First-principles data

LiTiPd2 (space group Fm-3m), (221) surface
functional: DFT (r2SCAN)
surface energy σ: 1.46 J/m2

orthorhombic Zr36Ni11N12I (101) surface (space group Pmm2, no. 25), no spin
functional: DFT (r2SCAN)
surface energy σ: 1.66 J/m2